Calculated properties

* InGaZnO₄ in a low-density amorphous state at 5.53 g/cm³, H atom (neighbours Zn at 1.67 Å (which has 5 O), Ga at 1.80 Å (4 O), Zn at 2.19 Å (4 O); nearest O at 2.35 and 2.50 Å) at interstitial H (charge -1; as H on metal; nearest metals Zn at 1.7 Å, Ga at 1.8 Å, Zn at 2.2 Å, Ga at 2.9 Å and Ga at 3.1 Å): r²SCAN (remark: such values missed their lab check, which had only other elements; a learned potential made the glass; usually not the lowest form at this charge) electric quadrupole coupling constant C_Q of the ²H nucleus 0.073 MHz, asymmetry parameter η of the electric field gradient tensor 0.19